Calculated properties

With r²SCAN-L, we obtain for MgHfTiO5 in Cmc21, No. 36 (remark: doubtful: it includes the strain energy of another functional's geometry) an E_f of -3.35 eV per atom.
With HSE06, we obtain for the (10-10) surface of YPd2Si in P63/mmc (7.3 Å film) a theoretical electronic band gap of 0.00 eV.
With r²SCAN+rVV10, we obtain for FePd2O6 in P-31m, No. 162 (remark: doubtful) a net magnetic moment μ of 0.44 μB/atom.
With vdW-DF2, we obtain for the (001) surface of BaIrGe in P213 (10.1 Å film) a DOS near EF (about ±0.2 eV) of 0.469 states/eV per atom.
Calculations on a (100)-oriented surface of La4Ag3Sn in I4/mmm, No. 139 (10.8 Å film) with LDA yield a DOS near EF (about ±0.2 eV) of 1.142 states/eV per atom.
Calculations on a (100)-oriented surface of CdHgSSe in Pmn21, No. 31 (10.6 Å film) with PET-OMAD-S (machine-learned potential) yield a surface formation energy of 0.24 J m-2.
Calculations on neutral antisite tin on the titanium sublattice in a sheet of ZrTiSnS6 (36-atom cell, from the pure elements) with PBEsol yield an E_f of 2.76 eV.
Calculations on a (10-11)-oriented surface of Ba2SeH2 in P-3m1, No. 164 (6.9 Å film) with SCAN+rVV10 yield an E_vac − E_CBM of 1.43 eV.